LaSn in Cmcm was studied in PBEsol, where its e-ph-limited resistivity at 300 K, minimised over current direction equals 28.25 μΩ cm, its ratio of the resistivity along the least conductive direction to that along the most conductive equals 5.30 and its resistivity of a square wire of width 8 nm at 300 K equals 38.5 μΩ cm.
BiPaO$_{4}$ in Pnna was studied in r²SCAN, where its volume per atom equals 17 Å^3/atom.